compound & case & theory & remark & result \\
\hline
clean (110) surface of tantalum & Si atom (in ClSi; bonded to Cl, and to 4 Ta of the surface) of reacted Si2Cl6 (split into ClSi (on Ta), 5 × Cl (on Ta) and Si (on Ta)), θ = 0.81 nm⁻² & PBEsol ΔSCF on r²SCAN+rVV10 geometries & not checked against measurements; other products may be lower & Si 2p3/2 CLS (reference: Si bonded to 3 Cl and Si in Si2Cl6 gas, adsorbate-free surface WF added) -5.04 eV \\
MgO with a hydroxylated (111) face carrying bridging OH at an areal density of 13.1 nm⁻² & Si atom (bonded to 2 H and 2 Cl, and to O of the surface) of intact adsorbed SiH2Cl2, θ = 1.09 nm⁻² & HSE06 ΔSCF on r²SCAN+rVV10 geometries & not checked against measurements; at best metastable, as a reacted form is lower; a bond of the surface opens & Si 2p3/2 BE shift relative to gas-phase SiH2Cl2 (Si bonded to 2 H and 2 Cl) -3.95 eV \\
bare CoSi2(111), ending in a Si-Co-Si trilayer & Si atom (bonded to 3 H, and to Co and Si of the surface) of intact adsorbed SiH3, coverage 0.91 per nm² & RPBE ΔSCF on r²SCAN+rVV10 geometries & not checked against measurements & work-function-corrected Si 2p3/2 binding energy shift vs. Si with 4 bonded H neighbours in SiH4 vapour (Φ of the adsorbate-free surface added) -2.10 eV \\
hydroxylated (-111) surface of monoclinic ZrO2 with 4.5 bridging OH groups per nm² & Si atom (in ClH2Si; bonded to 2 H and Cl, and to 2 O of the surface) of the adsorbed product of the step O-H* + SiH2Cl2 → O-SiH2Cl* + HCl, θ = 0.75 nm⁻² & HSE06 ΔSCF on r²SCAN+rVV10 geometries & not checked against measurements; the product may have lower forms & Si 2p3/2 BE shift relative to gas-phase SiH2Cl2 (Si bonded to 2 H and 2 Cl) -2.64 eV \\
hydroxylated rutile SnO2(110) (OH_t 4.7 nm⁻², OH_br 4.7 nm⁻²) & Si atom (in Cl5Si2; bonded to 2 Cl and Si, and to O of the surface) of the adsorbed product of the step O-H* + Si2Cl6 → O-Si(SiCl3)Cl2* + HCl (SiCl3 = trichlorosilyl), θ = 0.78 nm⁻² & HSE06 ΔSCF on r²SCAN+rVV10 geometries & not checked against measurements; the product may have lower forms & ΔBE(Si 2p3/2) vs. Si bonded to 3 Cl and Si in Si2Cl6(g) -1.73 eV \\
Ru(0001) with 1 ML of H in fcc sites & Si atom (bonded to 3 O and C) of intact adsorbed (3-aminopropyl)triethoxysilane, θ = 0.63 nm⁻² & RPBE ΔSCF on r²SCAN+rVV10 geometries & not checked against measurements; at best metastable, as a reacted form is lower; the hole is probably overscreened in this small cell & core-level Si 2p3/2 binding-energy shift (relative to Si bonded to 3 O and C in gaseous APTES, after adding the adsorbate-free surface's work function) 0.03 eV \\
clean m-HfO2(001) & Si atom (bonded to 3 H and N; one of 2 alike) of intact adsorbed trisilylamine, θ = 0.95 nm⁻² & PBEsol ΔSCF on r²SCAN+rVV10 geometries & not checked against measurements; the surface is metastable, as it has a lower form; at best metastable, as a reacted form is lower; a bond of the surface opens & Si 2p3/2 CLS (reference: Si bonded to 3 H and N in SiH3(NSi2H6) gas) -0.57 eV \\
bare Ge(100) in the p(2×2) buckled-dimer reconstruction & Si atom (in C4H13N2Si; bonded to H and 2 N, and to Ge of the surface) of the adsorbed product of the step SiH(NMe2)3 → SiH(NMe2)2* + NMe2*, θ = 0.78 nm⁻² & r²SCAN ΔSCF on r²SCAN+rVV10 geometries & not checked against measurements; the product may have lower forms & Si 2p3/2 CLS vs. Si bonded to H and 3 N in gas-phase SiH(NMe2)3 -0.32 eV; initial-state part of the Si 2p3/2 shift (relative to Si bonded to H and 3 N in gaseous SiH(NMe2)3) 1.93 eV; final-state (screening) part of the Si 2p3/2 shift (relative to Si bonded to H and 3 N in gaseous SiH(NMe2)3) -2.25 eV \\
symmetrically dimerized bare diamond(100)(2×1) surface & Si atom (in SiH3; bonded to 3 H, and to C of the surface) of reacted SiH4 (split into SiH3 (on C) and H (on C)), θ = 0.99 nm⁻² & PBEsol ΔSCF on r²SCAN+rVV10 geometries & not checked against measurements; other products may be lower & ΔBE(Si 2p3/2) vs. gas-phase SiH4 (reference Si bonded to 4 H) -1.20 eV \\
hydroxylated wurtzite ZnO(0001), with 5.6 bridging OH per nm² & Si atom (bonded to 2 N and 2 C, and to O of the surface) of intact adsorbed SiMe2(NMe2)2, coverage 0.92 per nm² & HSE06 ΔSCF on r²SCAN+rVV10 geometries & not checked against measurements; the slab has an unscreened polarization field; a bond of the surface opens & Si 2p3/2 core-level shift relative to Si bonded to 2 N and 2 C in gas-phase SiMe2(NMe2)2 -1.37 eV \\
clean (110) surface of tungsten & Si atom (bonded to C and 3 Cl) of intact adsorbed Si(nPr)Cl3, θ = 0.88 nm⁻² & PBEsol ΔSCF on r²SCAN+rVV10 geometries & not checked against measurements; at best metastable, as a reacted form is lower & core-level Si 2p3/2 binding-energy shift (relative to Si bonded to C and 3 Cl in gaseous Si(nPr)Cl3, after adding the adsorbate-free surface's work function) -1.28 eV \\
hydroxylated anatase TiO2(001) slab with 4.7 terminally bound OH per nm² of surface & Si atom (bonded to C and 3 Cl, and to O of the surface) of intact adsorbed Si(nPr)Cl3, θ = 0.78 nm⁻² & HSE06 ΔSCF on r²SCAN+rVV10 geometries & not checked against measurements; the real surface's full reconstruction is left out & core-level Si 2p3/2 binding-energy shift (relative to Si bonded to C and 3 Cl in gaseous Si(nPr)Cl3) -0.95 eV \\
clean (110) surface of molybdenum & Si atom (in C4H11NSi; bonded to 2 H and N, and to 3 Mo of the surface) of reacted SiH3(NEt2) (split into C4H11NSi (on Mo) and 2 × H (on Mo)), θ = 0.89 nm⁻² & PBEsol ΔSCF on r²SCAN+rVV10 geometries & not checked against measurements; other products may be lower & core-level Si 2p3/2 binding-energy shift (relative to Si bonded to 3 H and N in gaseous SiH3(NEt2), after adding the adsorbate-free surface's work function) -1.64 eV \\
pristine GaN(10-10) & Si atom (bonded to 3 Cl and Si) of intact adsorbed Si2Cl6, θ = 1.01 nm⁻² & r²SCAN ΔSCF on r²SCAN+rVV10 geometries & not checked against measurements; partly dissociated, with a bond stretched by over 18%; at best metastable, as a reacted form is lower & ΔBE(Si 2p3/2) vs. Si bonded to 3 Cl and Si in Si2Cl6(g) -1.46 eV; initial-state Si 2p3/2 binding energy shift with respect to Si bound to 3 Cl and another Si in gaseous Si2Cl6 -0.05 eV; final-state contribution to the Si 2p3/2 core-level shift relative to Si bonded to 3 Cl and Si in gas-phase Si2Cl6 -1.41 eV \\
clean (100) surface of copper & Si atom (in C6H16NSi; bonded to 2 H and N, and to 4 Cu of the surface) of reacted SiH3(NiPr2) (split into C6H16NSi (on Cu) and H (on Cu)), θ = 0.99 nm⁻² & PBEsol ΔSCF on r²SCAN+rVV10 geometries & not checked against measurements; other products may be lower & ΔBE(Si 2p3/2) vs. Si bonded to 3 H and N in SiH3(NiPr2)(g) (adsorbate-free surface work function added) -1.52 eV \\
AlN(0001) slab with a mixed top termination of 75% Al–OH and 25% Al–H2O & Si atom (bonded to 2 H and 2 Cl, and to O of the surface) of intact adsorbed SiH2Cl2, θ = 1.00 nm⁻² & PBEsol ΔSCF on r²SCAN+rVV10 geometries & not checked against measurements; the slab has an unscreened polarization field; the surface is metastable, as it has a lower form; at best metastable, as a reacted form is lower; a bond of the surface opens & Si 2p3/2 BE shift relative to gas-phase SiH2Cl2 (Si bonded to 2 H and 2 Cl) -2.49 eV \\
bare, unpassivated amorphous Al2O3 & Si atom (in ClH2Si; bonded to 2 H and Cl, and to O of the surface) of reacted SiH2Cl2 (split into ClH2Si (on O) and Cl (on Al)), θ = 0.90 nm⁻² & HSE06 ΔSCF on r²SCAN+rVV10 geometries & not checked against measurements; one small patch, and a learned potential made the glass; other products may be lower & Si 2p3/2 BE shift relative to gas-phase SiH2Cl2 (Si bonded to 2 H and 2 Cl) -0.68 eV \\
clean (111) surface of aluminum & Si atom (bonded to 2 N and 2 C) of intact adsorbed SiMe2(NMe2)2, θ = 0.91 nm⁻² & r²SCAN ΔSCF on r²SCAN+rVV10 geometries & not checked against measurements; the hole is probably overscreened in this small cell & core-level Si 2p3/2 binding-energy shift (relative to Si bonded to 2 N and 2 C in gaseous SiMe2(NMe2)2, after adding the adsorbate-free surface's work function) 0.34 eV; final-state (screening) part of the Si 2p3/2 shift (relative to Si bonded to 2 N and 2 C in gaseous SiMe2(NMe2)2, after adding the adsorbate-free surface's work function) -1.53 eV \\
zinc-blende ZnS(110) with one H2S per outermost Zn, two thirds intact and one third as SH + H & Si atom (in SiH3; bonded to 3 H, and to S of the surface) of the adsorbed product of the step S-H* + SiH3(NiPr2) → S-SiH3* + HNiPr2, θ = 0.82 nm⁻² & PBEsol ΔSCF on r²SCAN+rVV10 geometries & not checked against measurements; the surface is metastable, as it has a lower form; the product may have lower forms & Si 2p3/2 CLS (reference: Si bonded to 3 H and N in SiH3(NiPr2) gas) -0.98 eV \\
bare cubic TaN(100), distorted & Si atom (bonded to 2 H and N, and to N of the surface) of intact adsorbed trisilylamine, coverage 0.65 per nm² & r²SCAN ΔSCF on r²SCAN+rVV10 geometries & not checked against measurements; the thin slab distorts; the surface is metastable, as it has a lower form; the slab is probably too thin, so it may be 0.4 eV off; at best metastable, as a reacted form is lower; a bond of the surface opens & ΔBE(Si 2p3/2) vs. Si bonded to 3 H and N in SiH3(NSi2H6)(g) (adsorbate-free surface work function added) -2.29 eV; initial-state part of the Si 2p3/2 shift (relative to Si bonded to 3 H and N in gaseous SiH3(NSi2H6), after adding the adsorbate-free surface's work function) 0.32 eV; final-state (screening) part of the Si 2p3/2 shift (relative to Si bonded to 3 H and N in gaseous SiH3(NSi2H6), after adding the adsorbate-free surface's work function) -2.61 eV \\
clean β-Si3N4(0001) surface & Si atom (bonded to 3 Cl and Si, and to N of the surface; one of 2 alike) of intact adsorbed Si2Cl6, θ = 0.67 nm⁻² & HSE06 ΔSCF on r²SCAN+rVV10 geometries & not checked against measurements; the surface is metastable, as it has a lower form; partly dissociated, with a bond stretched by over 18%; at best metastable, as a reacted form is lower & ΔBE(Si 2p3/2) vs. Si bonded to 3 Cl and Si in Si2Cl6(g) -1.42 eV \\
α-cristobalite SiO2(101) with 4.9 NH2 per nm² & Si atom (in Cl5Si2; bonded to 2 Cl and Si, and to N of the surface) of the adsorbed product of the step N-H* + Si2Cl6 → N-Si(SiCl3)Cl2* + HCl (SiCl3 = trichlorosilyl), coverage 0.61 per nm² & HSE06 ΔSCF on r²SCAN+rVV10 geometries & not checked against measurements; one of several forms of this termination; the surface is metastable, as it has a lower form; the product may have lower forms & ΔBE(Si 2p3/2) vs. Si bonded to 3 Cl and Si in Si2Cl6(g) -2.11 eV \\
pristine Cu2O(111) & Si atom (in C3H7Cl2Si; bonded to C and 2 Cl, and to O of the surface) of reacted Si(nPr)Cl3 (split into C3H7Cl2Si (on Cu and O) and Cl (on Cu)), θ = 0.81 nm⁻² & r²SCAN ΔSCF on r²SCAN+rVV10 geometries & not checked against measurements; another termination may be more stable; the surface is metastable, as it has a lower form; includes a rearrangement of the slab; other products may be lower; less sure, as electrons probably drifted into a level that the hole pulls down & core-level Si 2p3/2 binding-energy shift (relative to Si bonded to C and 3 Cl in gaseous Si(nPr)Cl3) -1.06 eV; final-state (screening) part of the Si 2p3/2 shift (relative to Si bonded to C and 3 Cl in gaseous Si(nPr)Cl3) -1.64 eV \\
amorphous Ta2O5 with a surface OH density of 4.7 nm⁻² & Si atom (in C5H16NSi, which has no bond to the surface; bonded to 3 C and N) of reacted SiMe3(NMe2) (turned into C5H16NSi (with H from the slab, with no bond to the surface)), θ = 0.79 nm⁻² & PBEsol ΔSCF on r²SCAN+rVV10 geometries & not checked against measurements; one small patch, and a learned potential made the glass; the surface is metastable, as it has a lower form; other products may be lower & Si 2p3/2 binding energy minus that of Si coordinated by one N and 3 C in gas-phase N-(trimethylsilyl)dimethylamine 0.55 eV \\